Simulation summary

r²SCAN predicts that Mg2ZnBeTe4 (space group I-42m) has a formation energy per atom of -0.75 eV per atom. r²SCAN predicts that SrNi2AlSi (space group P4/nmm) has a formation energy per atom of -0.57 eV per atom.